At the r2SCAN+rVV10 level, the etch step (*O)3Si(CH3) + Cl(g) → (*O)3Si(CH2•) + HCl(g) (Cl• taking H) on (101) surface of α-cristobalite SiO2 with a single-silanol density of 4.9 nm⁻² (1.63 nm² cell) (remark: not checked against measurements; the product is barely a minimum) shows an E_des of the gaseous product of 0.34 eV.
According to rev-vdW-DF2//r2SCAN+rVV10, the etch step *RuO + *F → RuOF(g) (the Ru is an adatom, and takes F from the terrace) on Ru(10-10) with a terrace F density of 1.1 per nm² (0.92 nm² cell) (remark: not checked against measurements; its electronic state is in doubt; r2SCAN+rVV10's magnetism here may be an artefact; the open-shell product is less sure; the product is barely a minimum) has an energy change on desorption of the gaseous product of 5.55 eV.
According to rev-vdW-DF2//r2SCAN+rVV10, the etch step *Zn + *OH + HF(g) → *Zn-F + H2O(g) (HF turning OH into H2O, with its F going to Zn) on a-InGaZnO4 with 6.9 OH/nm² (1.16 nm² cell) (remark: not checked against measurements; a better way to the gas may need less; one patch of a glass that a learned potential made; the surface is metastable, as it has a lower form) has an energy change on desorption of the gaseous product of 1.38 eV.
At the RPBE//r2SCAN+rVV10 level, the etch step (*Ge)(*GeH)2Ge• + Cl2(g) → (*Ge)(*GeH)2GeCl + Cl(g) (the dangling bond taking Cl from Cl2) on Ge(110):H (1 H per top Ge) (1.36 nm² cell) (remark: not checked against measurements; other bonds change too) shows an E_des of the gaseous product of 1.39 eV.